Calculated properties

| crystal | symmetry | case | theory | ionization energy [eV] |
|---|---|---|---|---|
| CsGeSbBr₆(11-20) surface | P312 | 7.2 Å film | HSEsol | 6.77 |